Calculated properties

Q: What does DFT (PBEsol) give for Lu<sub>2</sub>MoO<sub>6</sub> (space group I-42m)?
A: The computed band gap is 3.33 eV.

Q: What does LDA (VWN) give for YAu<sub>2</sub>Si<sub>2</sub> (space group I4/mmm)?
A: The computed band gap is 0.00 eV.